Formula; Space group; Theory; Calculated band gap [eV]
Ca2Au4GaGe3 (calcium gold gallium germanide); P-4m2; r2SCAN meta-GGA; 0.00